First-principles data

With r2SCAN, we obtain for Mn2Au4Ag3 in C2/m a net magnetic moment of 0.99 μB per atom.
Calculations on CaLaNi2Pb2 in P-3m1 with PBEsol yield a computed band gap of 0.00 eV.
With rev-vdW-DF2, we obtain for AuGaSSe in P3m1 a formation energy of -0.13 eV per atom.
With optB86b-vdW, we obtain for Rb2MnI6 in Fm-3m (cell parameters taken from K2MnI6) a density of states within about 0.2 eV of the Fermi level of 0.366 states/eV per atom, a spin polarisation near the Fermi level of 19.92 % and a largest spin moment on one atom of 3.279 μB.
Calculations on Mg2RuCu in P4/mmm (+3% biaxial strain in the (110) plane) with optB88-vdW yield a density of states within about 0.2 eV of the Fermi level of 0.469 states/eV per atom, a mean Fermi velocity of 4.319 10⁵ m/s, an energy relative to the unstrained cell of 14.15 meV/atom and a mean in-plane stress, positive in tension of 4.619 GPa.
With HSE06, we obtain for Sc4PdAg2Ga in R-3m a formation energy of -0.59 eV per atom.
With r2SCAN, we obtain for Ru2Cu7 in Immm a density of states within about 0.2 eV of the Fermi level of 0.387 states/eV per atom, a shear modulus (Hill average) of 75.91 GPa, a Young's modulus (Hill average) of 200.9 GPa, a Poisson's ratio (Hill average) of 0.323, a longitudinal speed of sound in a polycrystal of 5.423 km/s and a transverse speed of sound in a polycrystal of 2.773 km/s.
Calculations on CuAs3O8 in C2/m with r2SCAN yield a lattice constant a of 8.058 Å, a lattice constant b of 5.282 Å, a lattice constant c of 7.385 Å, a density of 4.441 g/cm³, a mean distance to the nearest neighbour of 1.721 Å and a β of the conventional cell of 97.83 °.
Calculations on Cr2MoVN4 in P-6m2 with r2SCAN yield a density of states within about 0.2 eV of the Fermi level of 0.466 states/eV per atom.
Calculations on Ni7Cu2 in P-62m with WC yield a density of states within about 0.2 eV of the Fermi level of 1.622 states/eV per atom, a spin polarisation near the Fermi level of -74.76 % and a largest spin moment on one atom of 0.667 μB.
Calculations on Pt4Co2PdNi in Amm2 with PET-OMat-S (machine-learned potential) (remark: without LO-TO splitting) yield a highest zone-center phonon frequency of 223 cm⁻¹.
Calculations on C22H12N2O2S in P-1 (under 3 GPa) with rVV10 yield a longest distance from O to its first shell of neighbours of 1.461 Å and a change in volume of -12.35 %.